Compound & Functional & Energy relative to the initial configuration [eV] \\
\hline
Si(001) surface with an additional 4 Cl and 2 Si (configuration 827743) & PBEsol & -0.11 \\